Calculated properties

| crystal | symmetry | functional | first-shell ⟨d⟩ at the I site [Å] |
|---|---|---|---|
| ClI | P21/c | r²SCAN+D3(BJ) | 2.392 |
| monoclinic GaSeI | P2_1/m, monoclinic | r²SCAN+D3(BJ) | 2.482 |